Simulation summary

Crystal  Case  Method  Remark  E_seg^FS, interstitial solute from bulk IrAl to the IrAl fracture surface (negative = bound) [eV]
interstitial B at the coincidence interface of IrAl(110) with Ta-terminated WC-type TaN(0001)  one solute atom per 1.14 nm², matched at 9:16 surface cells, rotated by 5.9°, TaN strained by -0.4% and -4.2%  r2SCAN  not checked against measurements; an idealized interface, with no sites tried inside the TaN; the host has moments that may be an artifact; the conductor would break within itself first  -4.33